[G0W0@r2SCAN + r2SCAN relaxation energies] Pb2ZrTiO6 (R3m, rhombohedral), substitutional Ir impurity at the Ti site (Ir(Ti)) (remark: spin-orbit coupling matters here, and is left out; less sure for a partly filled d or f shell; the host's gap is unsure; not converged with the cell's size; not checked against measurements): transition level above valence band (0/-1) = 1.95 eV
[RPBE] diffusion of the pair of substitutional Sb and a vacancy on Si sites along the (114)[1-10] symmetric tilt grain boundary in C11b WSi2 (remark: not checked against measurements): segregation energy from the same defect in bulk WSi2 (negative if bound) = -2.71 eV
[HSE06] monoclinic ZrO2 (P2_1/c, monoclinic), substitutional vanadium impurity at the Zr site, charge 0, spin 1/2, about C1 symmetry, nucleus: Zr with 7 O at 2.07 to 2.28 Å, 3.31 Å from the atom with the most spin (remark: hardly checked against measurements for such a metal; the isotropic part is numerically unsure by about 3 MHz; the isotropic part lacks core polarization): principal ⁹¹Zr hyperfine value (smallest in size) = -6.57 MHz, principal ⁹¹Zr hyperfine value (middle in size) = -7.04 MHz, principal ⁹¹Zr hyperfine value (largest in size) = -9.13 MHz
[r²SCAN] amorphous gallium-zinc oxide (2:1 Ga:Zn), O atom (bonded to 2 Ga and 1 Zn; 3.46 Å from the defect) at interstitial H (charge -1; as a hydroxyl; nearest metals Ga at 2.2 Å, Ga at 2.2 Å, Zn at 2.4 Å, Ga at 2.9 Å and Ga at 3.1 Å) (remark: such values missed their lab check; a learned potential made the glass; metals trap two of the electrons): quadrupole coupling C_Q of ¹⁷O = 4.75 MHz, field-gradient asymmetry η = 0.09